Simulation summary

| Compound | Space group | System | Functional | Remark | Result | lab value |
|---|---|---|---|---|---|---|
| cleavage of the BH2–I bond in gas-phase BH2I | - | - | B2GP-PLYP-D3(BJ)//ωB97X-D3(BJ) | not checked against measurements | bond dissociation energy at 0 K 3.62 eV | - |
| a-InGaZnO4 (cooling rate 270 K/ps) | - | O atom (bonded to 1 In, 1 Ga and 2 Zn; 3.37 Å from the defect) at an O vacancy holding one H (charge -1; as H on metal; the missing O was bonded to 1 In, 1 Ga and 2 Zn; nearest metals Zn at 1.7 Å, Zn at 1.8 Å, Ga at 1.8 Å, In at 2.6 Å and Zn at 3.3 Å) | r²SCAN | not checked against measurements; a learned potential made the glass; it may ionize in a larger cell; metals trap two of the electrons, and in HSE06 such forms are almost never as stable as charge +1; without the cell's charged background, about 0.2 eV higher per unit of positive charge; with the core hole its sign may differ | initial-state O 1s binding energy relative to the average for oxygen in the defect-free film 0.08 eV; initial-state O 1s core-level binding energy shift relative to the same atom in the defect-free structure -0.26 eV | - |
| bare W(110) | - | tetrakis(dimethylamido)molybdenum adsorbed on a full inhibitor layer of acetylacetone (enol) (bound by Hacac → C5H7O2* + ½ H2; 2.7 per nm²), less one molecule per cell,, 1.48 nm² cell | r2SCAN+rVV10 | it binds more strongly between the inhibitors | shortest hydrogen–tungsten distance, from the molecule to the surface 2.34 Å; height of the precursor Mo atom above the topmost heavy atom of the undisturbed layer 2.5 Å; q_Bader of the adsorbed molecule 0.27 e | - |
| gas-phase reaction CuCp(NH3) → CuCp + NH3 | - | - | a collision-limit estimate on ωB97M-V//PBE0-D3(BJ) | not checked against measurements | log₁₀ of the upper-bound high-pressure-limit rate coefficient in s⁻¹ at 200 °C 0.4; log₁₀ of the upper-bound high-pressure-limit rate coefficient in s⁻¹ at 300 °C 3.1; log₁₀ of the upper-bound high-pressure-limit rate coefficient in s⁻¹ at 400 °C 5.0 | - |
| interstitial oxygen in amorphous In2O3 | - | at a site where it rests at charge 0 as a peroxide ion, with O bonded to In at 2.17 Å, In at 2.46 Å, In at 2.46 Å, and O bonded to In at 2.12 Å, In at 2.22 Å | r²SCAN | a learned potential made the glass; not checked against measurements, and a related check on crystals missed; one site in one model; includes a lasting rearrangement of the glass | transition level (0/2−) above Ev 0.72 eV | - |
| the gas-phase ion-pair formation e⁻ + Ga(OAc)2 → Ga(OAc)⁺ + OAc⁻ + e⁻ | - | - | PBE0-D3(BJ)//ωB97X-D3(BJ) | not checked against measurements | thermochemical threshold Eth(0 K) 8.03 eV | - |
| hexagonal La2O3 | #164 | point defect V_La, charge -3 | r²SCAN | - | La Bader charge (one atom, 3.8 Å from the defect center) 2.06 e; average net Bader charge of 4 lanthanum atoms at a distance of 3.9 Å from the defect centre 2.06 e; La Bader charge (one atom, 5.5 Å from the defect center) 2.07 e | - |
| reaction MoH2Cp2* → MoH2(cyclo[CCHCHCHCH])(Cp)* + H* on Mo(110) precovered with 4.6 H per nm² | - | 1.75 nm² cell | optB88-vdW//rev-vdW-DF2 | the same calculation in rev-vdW-DF2 missed its lab check on clean surfaces' barriers; the clean surface's value is doubtful | difference in gas-referenced transition-state energy between the covered and clean surfaces (covered − clean) 0.12 eV | - |
| the reaction CNH* → NH* + C* on Si-terminated tetragonal MoSi2(112) | - | - | harmonic transition-state theory on RPBE//rev-vdW-DF2 | the surface itself rearranges; the barrier may be too low, as DFT didn't follow the whole path | log10 of the reverse rate coefficient in s⁻¹ per surface site at 300 °C, for unit coverages of the reacting species 3.1 | - |
| face-centred cubic iridium (110) with a thin melt-quenched SiO2 cap layer | - | layer of 38 atoms per nm², mean of 2 samples, 125 Å² surface cell | PBEsol + Boltzmann transport | the same calculation in r2SCAN missed its lab check; a learned potential made the layer | drift-momentum loss fraction 1 − p on electron scattering (specular = 0) 0.786; excess resistivity × film thickness per surface, thick-film limit, mean over current directions 5.46 μΩ cm nm; (ρ − ρ_bulk)·d per surface of a thick film, current parallel to [1-10] 4.39 μΩ cm nm; (ρ − ρ_bulk)·d per surface of a thick film, current parallel to [001] 6.53 μΩ cm nm | - |
| bare Cu(111) | - | reaction [C4H9S]* + Ta(NMe2)5 → NMe2* + [C4H9S]Ta(NMe2)4 (Ta(NMe2)5 = pentakis(dimethylamido)tantalum) at a full inhibitor layer of butanethiol (bound by BuSH → C4H9S* + ½ H2; 6.1 per nm²), less one molecule per cell,, 1.48 nm² cell | rev-vdW-DF2//r2SCAN+rVV10 | not checked against measurements; a surface atom is drawn up, over an unknown barrier; an inhibitor lifts off the surface, over an unknown barrier; includes a rearrangement of the surface; the top may be a constrained point on the way into the layer | transition-state energy referenced to the reactants at infinite separation 2.16 eV | - |
| Ge–Sn bond oxidation in GeH2(OH)-SnH3 (GeSn model cluster) by aqueous HO2⁻ | - | 3 further explicit waters, etchant at 1 mol/L, one-step oxidation | ωB97M-V/C-PCM//B3LYP-D4 | this method missed its lab check; the change with temperature is unreliable | per-bond log10 TST rate (rate in s⁻¹) for 1 M etchant at T = 80 °C 4.4 | - |
| amorphous In-Ga-Zn oxide (In:Ga:Zn = 1:1:2) | - | O atom (bonded to 1 Ga and 2 Zn; 2.76 Å from the defect) at interstitial H (charge -1; as H on metal; nearest metals Ga at 1.6 Å, Zn at 2.1 Å, Ga at 2.6 Å, Zn at 2.7 Å and Ga at 3.1 Å) | r²SCAN | not checked against measurements; a learned potential made the glass; usually not the lowest form at this charge; without the cell's charged background, about 0.2 eV higher per unit of positive charge; with the core hole its sign may differ | initial-state O 1s binding energy relative to the average for oxygen in the defect-free film -0.25 eV; initial-state O 1s core-level binding energy shift relative to the same atom in the defect-free structure 0.04 eV | - |
| gaseous MoMe3⁺ | - | triplet, cation of: trimethylmolybdenum | r2SCAN-D4//ωB97X-D3(BJ) | the singlet is spin-contaminated, so the true gap is probably about twice this | singlet–triplet splitting ΔEST (singlet minus triplet, no ZPE) 0.23 eV | - |
| SiCl4 on an a-Al2O3 surface with an OH density of 7.2 nm⁻² | - | coverage 0.90 per nm², intact | r2SCAN+rVV10 | one small patch, and a learned potential made the glass; the surface is metastable, as it has a lower form; a bond of the surface opens | Bader charge on the adsorbate (net, positive for electron loss) -0.01 e; vacuum-level change caused by the adsorbate 0.93 eV | - |
| vacancy-compensated Zn-doped Pca2₁ HfO2, Zn on 9.38% of cation sites and vacancies on 4.69% of O sites | - | stress-free, one quasi-random Hf29Zn3O61 cell | GGA-PBEsol | not checked against measurements | a-axis lattice parameter 5.186 Å; b-axis lattice parameter 5.017 Å; c lattice parameter 5.050 Å | - |
| SiH3 on Si-terminated C54 TiSi2(111) with preadsorbed CH3CH(CH3)O (4.4 nm⁻²) | - | 1.36 nm² cell | rev-vdW-DF2 | the surface itself rearranges; an adsorbed state may be short-lived; the layer has a lower arrangement that the search missed; the search may have missed a lower arrangement of the layer | shortest Si-Si bond length at the adsorbate/surface interface 2.29 Å; d(Si_ads–Ti_surf), shortest 2.70 Å; d(H_ads–Ti_surf), shortest 1.89 Å; longest Si-H bond length in the adsorbate 1.62 Å | - |
| aqueous Si-N scission with OH⁻ as the etching species (Si(CH2SiH3)(OH)2-NHSiH3 cluster for SiCN) | - | 3 further explicit waters, etchant at 1 mol/L, associative path | ωB97M-V/SMD//B3LYP-D4 | this method missed its lab check | free energy of the pre-reaction complex with respect to the isolated reactants at 25 °C -10.4 kJ mol⁻¹; Gibbs free energy change at 25 °C from the separated reactants to transition state 1 (Si-O bond-forming step) 52.7 kJ mol⁻¹; ΔG of the adduct intermediate with respect to the separate reactants at 25 °C 27.5 kJ mol⁻¹; free-energy change from the separated reactants to the second transition state (Si–N bond scission accompanied by hydrogen transfer) at 25 °C 62.9 kJ mol⁻¹; Gibbs free energy of the product complex relative to the separated reactants at 25 °C -40.6 kJ mol⁻¹ | - |
| amorphous WO3 with 4.1 OH/nm² (model of the native oxide on W) | - | reaction C3H9OSi* + H* → C3H10OSi at a full inhibitor layer of (dimethylamino)trimethylsilane (bound by SiMe3(NMe2) + H* → SiC3H9* + C2H7N; 2.7 per nm²), 1.46 nm² cell | transition-state theory on ωB97M-V//r2SCAN+rVV10 | r2SCAN+rVV10 missed its lab check on layers' densities and losses; no saddle was found; one patch of a glass that a learned potential made; the loss may only thin the layer | log10 of the net rate per site in s⁻¹ at 150 °C, for this reaction in the absence of competing ones -14.1; log10 of the net rate per site in s⁻¹ at 250 °C, for this reaction in the absence of competing ones -7.7; log10 of the net rate per site in s⁻¹ at 350 °C, for this reaction in the absence of competing ones -3.4; log10 of the net rate per site in s⁻¹ at 450 °C, for this reaction in the absence of competing ones -0.3 | - |
| pristine monoclinic HfO2(-111) | - | C atom (in C5H7O2; bonded to O and 2 C; one of 2 alike) of reacted acetylacetone (enol) (split into C5H7O2 (on Hf) and H (on O)), coverage 0.76 per nm² | HSE06 ΔSCF on r2SCAN+rVV10 geometries | its lab check passed, but had no case like this; other products may be lower; less sure, as electrons probably drifted into a level that the hole pulls down | C 1s binding energy (referenced to the vacuum level of the adsorbate-free surface, calibrated to one measured line) 292.52 eV | - |
| gas-phase reaction MoBr2 → MoBr + Br | - | - | a collision-limit estimate on ωB97M(2)//PBE0-D3(BJ) | not checked against measurements | log₁₀ of the upper-bound high-pressure-limit rate coefficient in s⁻¹ at 200 °C -20.5; log₁₀ of the upper-bound high-pressure-limit rate coefficient in s⁻¹ at 300 °C -14.2; log₁₀ of the upper-bound high-pressure-limit rate coefficient in s⁻¹ at 400 °C -9.8 | - |
| gas-phase dissociative electron attachment e⁻ + AsH2(NEtMe) → AsH2⁻ + NEtMe | - | - | PBE0-D3(BJ)//ωB97X-D3(BJ) | not checked against measurements | thermochemical threshold Eth(0 K) 0.97 eV | - |
| Si dangling bond (backed by two Si and one O) with added F near the interface of HfO2/SiO2 on Si(001) (model 2) | - | 0.6 Å into the Si from interface 4, the lower (001) face of Si against SiO2 | HSE | one site in one model | total spin moment in charge state 0 0.00 μB; shortest bond length of the F atom, to Si, charge state 0 1.593 Å; IAO partial charge on F (charge state 0) -0.53 e | - |
| Zn(C2H5)Cl(ads) → ZnCl(ads) + C2H5(ads) on Ni(111) | - | - | RPBE//rev-vdW-DF2 | only an estimate, as no saddle converged; a reactant or product has no intact minimum | energy of the activated complex relative to the reactant in the gas phase 0.22 eV | - |
| gaseous (CH2SiH3)2 | - | name: 1,4-disilabutane | B2GP-PLYP-D3(BJ)//ωB97X-D3(BJ) | - | IE_v 10.04 eV; adiabatic ionisation potential (AIP) 9.04 eV | - |
| sublimation In2(C5H9O2)2(Et)4(s) → In2(C5H9O2)2(Et)4(g) (C5H9O2 has SMILES [O-]CC1CCCO1) | - | molecular crystal, space group P21/c, 4 formula units per primitive cell, hypothetical packing copied from the Al analogue | r2SCAN+rVV10//rev-vdW-DF2 | the same calculation in rev-vdW-DF2 missed its lab check on differences between like compounds | static sublimation energy without vibrational contributions 134.9 kJ mol⁻¹; molar enthalpy of sublimation at T = 298 K, taken as the electronic sublimation energy minus 2RT 129.9 kJ mol⁻¹ | - |
| reaction Si(CH3)(N(C(CH3)(NCH(CH3)2))(CH(CH3)2))* → iPr-amd* + SiCH3* on Co(0001) | - | iPr-amd: N,N'-diisopropylacetamidinate | rev-vdW-DF2 | this method missed its lab check | Ea from the adsorbed reactant 0.29 eV | - |
| PtSi | #62 | (001) slab, outer planes as cut: Pt/Pt/Si/Si at depths of 0.0/0.7/1.3/2.3 Å, axes: 5.7 × 3.6 × 6.0 Å | rev-vdW-DF2 | not checked against measurements | workfunction 5.20 eV | PtSi (Pnma): work function = 5.4 eV (300 K) |
| alpha-quartz SiO2 | #154 | point defect Sb_Si | r²SCAN | - | net atomic charge of Sb from Bader analysis, defect charge state +1 3.08 e; net atomic charge of Sb from Bader analysis, defect charge state 0 2.48 e; net atomic charge of Sb from Bader analysis, defect charge state -1 2.07 e | - |
| cleavage of the GaBr–H bond in gas-phase GaHBr | - | - | PBE0-D3(BJ)//ωB97X-D3(BJ) | not checked against measurements | bond dissociation energy at 0 K 0.99 eV | - |
| bare Ru(0001) | - | Nb atom (bonded to 5 Cl, and to 3 Ru of the surface) of intact adsorbed NbCl5, coverage 0.99 per nm² | r2SCAN ΔSCF on r2SCAN+rVV10 geometries | its lab check passed, but had no case like this; its calibration, in a metal, may not carry over; less sure for a transition metal in a compound | Nb 3d5/2 core-level binding energy relative to EF (calibrated against one experimental peak) 204.32 eV | - |
| gaseous SiH3(NEtMe) | - | name: (ethylmethylamino)silane | ωB97M-V without VV10//ωB97X-D3(BJ) | not checked against measurements | isotropic static electronic polarizability 11.2 Å^3 | - |